Au5In intermetallic in P4/mmm by r2SCAN -> a-axis length 3.608 Å, lattice constant c 8.515 Å
ScCu5Sn2 intermetallic in P4/mmm by PBEsol -> a-axis length 4.243 Å, lattice constant c 6.677 Å